Calculated properties

Formula	Space group	Case	observed	Theory	Result
Al3PSb2	P3m1	in the unit cell of Al3PAs2	-	vdW-DF-C09	calculated band gap 0.16 eV
wurtzite ZnS	-	-	ZnS (cubic, F-43m): thermal conductivity = 26.6 W/(m K) (single crystal, 298 K); ZnS (phase not stated): thermal conductivity = 27 W/(m K) (polycrystal, CVD, multispectral grade); ZnS (wurtzite, P63mc): thermal conductivity = 27 W/(m K) (in the basal plane)	PBEsol	lowest optical phonon at the zone centre (negative if imaginary) 69.06 cm⁻¹; mean lattice thermal conductivity at 300 K 41.27 W/(m K); lattice thermal conductivity across the c axis at 300 K 40.67 W/(m K); lattice thermal conductivity along the c axis at 300 K 42.48 W/(m K); mean lattice thermal conductivity at 300 K with a single isotope of each element 47.15 W/(m K)